Task: estimate the PBE0-D3(BJ) result for the gas-phase reaction ReCp(vtms)(CO)2 → ReCp(CO)2 + SiMe3(vinyl) (vtms: vinyltrimethylsilane).
Answer: smallest Re-C interatomic distance to the leaving ligand in the reactant 2.206 angstrom, longest Re–C distance to the leaving group in the reactant 2.250 angstrom, total bond order to the leaving ligand (Wiberg-Mayer analysis) 1.04, q_Bader(leaving ligand) in the reactant -0.24 e and unrelaxed electronic dissociation energy 323 kJ mol⁻¹